an As dangling bond (backed by three Ga) with added Cl near the interface of HfO2 on GaAs(110), 1.1 Å into the GaAs from interface 2, the lower (110) face of GaAs against HfO2 by DFT-r2SCAN (remark: one site in one model; the site was built around H, so may be tight; a lower structure may be missing; the passivant doesn't stay bonded at the defect; the defect moves or rebonds away from this site; its depth differs with its charge; not checked against measurements) -> dissociation energy for release of a free Cl atom, defect charge q = -1 in both initial and final states 2.98 eV, Eb vs. free Cl atom (EF = EV of GaAs, positive when bound) 2.98 eV, energy released on binding a free Cl atom with the Fermi level in the middle of the GaAs band gap 3.17 eV, energy released on binding a free Cl atom with the Fermi level at the bottom of the GaAs conduction band 3.59 eV
amorphous In-Ga-Zn oxide (In:Ga:Zn = 4:1:1), O atom (bonded to 3 In; 3.03 Å from the defect) at an O vacancy (charge +2; the missing O was bonded to 3 In and 1 Ga; nearest metals Ga at 2.3 Å, In at 2.6 Å, In at 2.6 Å, In at 2.6 Å and Zn at 2.7 Å) by DFT-r2SCAN (remark: not checked against measurements; a learned potential made the glass; without the cell's charged background, about 0.2 eV higher per unit of positive charge; with the core hole its sign may differ) -> O 1s binding energy shift in the initial-state approximation, relative to the O mean in the pristine film -0.09 eV, change in the atom's initial-state O 1s binding energy on introducing the defect 0.15 eV